First-principles data

HfO2/SiO2 on (001) Si0.75Ge0.25 coherently strained to silicon, Ge atom (bonded to 2 Si at 2.35 Å, 1 P at 2.35 Å and 1 Ge at 2.45 Å; bonded to the added P; 1.8 Å into the Si0.75Ge0.25 from the Si0.75Ge0.25/SiO2 interface at the channel's lower face) at a Si dangling bond (backed by two Ge and one Si) with P in place of the Si (charge 0; 0.5 Å into the Si0.75Ge0.25 from the Si0.75Ge0.25/SiO2 interface at the channel's lower face) in a stack by r2SCAN ΔSCF on HSE06 geometries (remark: atoms' shifts narrowly missed their lab check; one small model of the interface; the alloy is an ordered stand-in) => Ge 2p core-level shift relative to the mean binding energy inside defect-free Si0.75Ge0.25 0.10 eV
amorphous SiO2 with 4.1 × 10¹⁴ OH groups/cm², reaction O-H* + SiH3Cl → O-SiH3* + HCl (first ligand exchange), 1.45 nm² cell by transition-state theory on HSE06-D3(BJ)//r2SCAN+rVV10 with a CCSD(T) cluster correction (remark: r2SCAN+rVV10 missed its lab check on barriers; one patch of a glass that a learned potential made) => log10 of the number of barrier crossings per second per free site from the gas at 1 Torr and 100 °C -7.6, log10 of the number of barrier crossings per second per free site from the gas at 1 Torr and 200 °C -5.8, log10 of the number of barrier crossings per second per free site from the gas at 1 Torr and 300 °C -4.6, log10 of the number of barrier crossings per second per free site from the gas at 1 Torr and 400 °C -3.7, base-10 logarithm of the forward reaction rate constant (s⁻¹) from the adsorbed complex at 100 °C -4.9, base-10 logarithm of the forward reaction rate constant (s⁻¹) from the adsorbed complex at 200 °C -1.5